{"compound": "alpha-gallium mononitride", "system": "Co incorporated on the Ga sublattice", "method": "DFT-HSE06", "remark": "this method missed its lab check on levels", "full width at half maximum of the emission band at 300 K for electron capture at charge 0 [eV]": 0.49}
{"compound": "3C-carborundum", "space_group": "F-43m", "system": "Mn incorporated on the Si sublattice", "method": "DFT-HSE06", "remark": "this method missed its lab check on levels", "emission FWHM at 300 K for hole capture in charge state 0 [eV]": 0.41}
{"compound": "zinc blende boron monoarsenide", "system": "Fe incorporated on the B sublattice", "method": "DFT-HSE06", "remark": "this method missed its lab check on levels", "full width at half maximum of the emission band at 300 K for electron capture at charge 0 [eV]": 0.22}
{"compound": "hafnon (hafnium(IV) silicate)", "system": "Mo interstitial", "method": "DD-RSH-CAM", "remark": "a lower state may be missing; this method missed its lab check on levels", "full width at half maximum of the emission band at 300 K for electron capture at charge +3 [eV]": 0.72}
{"compound": "Dy2O3", "space_group": "Ia-3", "system": "interstitial W", "method": "DFT-HSE06", "remark": "a lower state may be missing; this method missed its lab check on levels", "emission FWHM at 300 K for hole capture in charge state +2 [eV]": 0.58}
{"compound": "rhombohedral barium metatitanate", "system": "B incorporated on the Ba sublattice", "method": "DD-RSH-CAM", "remark": "not converged with the cell's size; this method missed its lab check on levels", "emission FWHM at 300 K for hole capture in charge state 0 [eV]": 0.75}
{"compound": "zinc blende aluminium arsenide", "system": "Ta interstitial", "method": "DFT-HSE06", "remark": "a lower state may be missing; this method missed its lab check on levels", "emission FWHM at 300 K for hole capture in charge state +1 [eV]": 0.26}
{"compound": "beta-trisilicon tetranitride", "system": "Sr incorporated on the Si sublattice", "method": "DD-RSH-CAM", "remark": "a charge may not be stable", "full width at half maximum of the emission band at 300 K for electron capture at charge -1 [eV]": 0.76}